DFT results

- zincite (ZnO), N-Li pair (N(O)–Liᵢ), charge +1, spin 1/2, about Cs symmetry, nucleus: Zn with 3 O at 1.91 to 2.08 Å, 1 N at 1.96 Å and 1 Li at 2.38 Å, 1.96 Å from the atom with the most spin, mean of 2 alike: HSE06 (remark: the isotropic part lacks core polarization) principal component of A(⁶⁷Zn) with the smallest absolute value -20.3 MHz, ⁶⁷Zn HFC tensor eigenvalue of intermediate magnitude -21.0 MHz, zinc-67 hyperfine interaction along the principal axis of strongest coupling -25.7 MHz
- InGaZnO4 (P2/m), Li on Zn's site next to Zn on Ga's site, Ga and Zn ordered in rows, charge +1, spin 3/2, about C1 symmetry, nucleus: Zn with 4 O at 1.94 to 1.98 Å, 6.26 Å from the atom with the most spin: HSE06 (remark: the isotropic part lacks core polarization) principal component of A(⁶⁷Zn) with the smallest absolute value -6.66 MHz, ⁶⁷Zn HFC tensor eigenvalue of intermediate magnitude -9.67 MHz, zinc-67 hyperfine interaction along the principal axis of strongest coupling -9.87 MHz